Simulation summary

| compound | space group | method | worst-axis ρ_0λ [×10⁻¹⁶ Ω m²] |
|---|---|---|---|
| BaCoNiAs₂ | I4̄m2 | DFT (r2SCAN) | 29.9 |
| HfNbMn | I4mm | DFT (r2SCAN) | 16.3 |